| crystal | space group | system | method | conduction band minimum below the vacuum level [eV] |
|---|---|---|---|---|
| zincblende Si0.5Ge0.5 | F-43m, #216 | (1 1 0) face, 4.0 Å film, hydrogen-capped | r²SCAN | 2.7 |